TM gives Zr2VCo2Cu (space group P21/m, no. 11) (remark: doubtful: it includes the strain energy of another functional's geometry) a relative energy vs. C2/m ordering of -11.59 meV atom⁻¹. HSEsol gives HfTiSe4 (space group C2/c) (remark: doubtful: it includes the strain energy of another functional's geometry) a relative energy vs. C2/m ordering of 0.166 meV atom⁻¹. HSE06 gives PbMgSe2 (space group P4/mmm, no. 123) (P-1 order with 67% unlike pairs) (remark: doubtful: it includes the strain energy of another functional's geometry) a relative energy vs. C2/m ordering of 90.77 meV atom⁻¹. PET-OMAD-S (machine-learned potential) gives ordered Sc0.4In0.2Ga0.4N (space group P1, no. 1) a relative energy vs. C2/m ordering of 1.282 meV atom⁻¹. HSE06 gives TaNb2MoC4 (space group P1, no. 1) (P1 order) (remark: doubtful: it includes the strain energy of another functional's geometry) a relative energy vs. C2/m ordering of -11.12 meV atom⁻¹. PBE0 predicts that Y2SnTe4 (space group P1, no. 1) (P1 order) (remark: doubtful: it includes the strain energy of another functional's geometry) has a relative energy vs. C2/m ordering of 1.357 meV atom⁻¹. MACE-MPA-0 (machine-learned potential) gives PtSnSe3 (space group P1, no. 1) (P1 order) (remark: doubtful: it includes the strain energy of another functional's geometry) a relative energy vs. C2/m ordering of 124.0 meV atom⁻¹. optB88-vdW gives GaNbO4 (space group P1) (P1 order with 59% unlike pairs) (remark: doubtful: it includes the strain energy of another functional's geometry) a relative energy vs. C2/m ordering of 76.60 meV atom⁻¹. SOGGA11-X gives ZrICl (space group P1) (Cm order) (remark: doubtful: it includes the strain energy of another functional's geometry) a relative energy vs. C2/m ordering of 45.88 meV atom⁻¹. AM05 predicts that YPtSiGe (space group Cm, no. 8) (remark: doubtful: it includes the strain energy of another functional's geometry) has a relative energy vs. C2/m ordering of 5.730 meV atom⁻¹. PET-MAD-S 1.6 (machine-learned potential) gives HfTa2AlC4 (space group P1, no. 1) (P1 order with 50% unlike pairs) a relative energy vs. C2/m ordering of -10.84 meV atom⁻¹. rVV10 predicts that HfSnSe4 (space group P-1, no. 2) (P-1 order with 58% unlike pairs) has a relative energy vs. C2/m ordering of -3.923 meV atom⁻¹. rev-vdW-DF2 gives CdClI (space group Cm, no. 8) (Cm order with 50% unlike pairs) a relative energy vs. C2/m ordering of 30.90 meV atom⁻¹. vdW-DF gives Mg2ZnCdO4 (space group P-1) (remark: doubtful: it includes the strain energy of another functional's geometry) a relative energy vs. C2/m ordering of 5.345 meV atom⁻¹. SCAN+rVV10 predicts that ordered Sn0.5Ge0.5Se (space group Pmmm, no. 47) has a relative energy vs. C2/m ordering of 23.20 meV atom⁻¹. HSE06 predicts that Ag2Sb2MnSe6 (space group C2/c, no. 15) (remark: doubtful: it includes the strain energy of another functional's geometry) has a relative energy vs. C2/m ordering of 15.03 meV atom⁻¹. r²SCAN-L predicts that Ti3B2O (space group Immm, no. 71) (remark: doubtful: it includes the strain energy of another functional's geometry) has a relative energy vs. C2/m ordering of -21.05 meV atom⁻¹. PBEsol gives MnFeCo3Ni3 (space group Cmmm, no. 65) a relative energy vs. C2/m ordering of 1.541 meV atom⁻¹, a polycrystalline Poisson's ratio ν (Hill average) of 0.260, a longitudinal sound velocity v_l (polycrystalline) of 6.035 km/s, a transverse acoustic velocity v_T in polycrystalline form of 3.438 km/s and an elastic Debye temperature θ_D of 518.3 K. HSEsol gives ordered CdS0.4Se0.4Te0.2 (space group P1, no. 1) (Cm order with 47% unlike pairs) (remark: doubtful: it includes the strain energy of another functional's geometry) a relative energy vs. C2/m ordering of 0.430 meV atom⁻¹. r²SCAN+rVV10 predicts that FePt3Ni2 (space group P1, no. 1) (P1 order) (remark: doubtful: it includes the strain energy of another functional's geometry) has a relative energy vs. C2/m ordering of -17.89 meV atom⁻¹.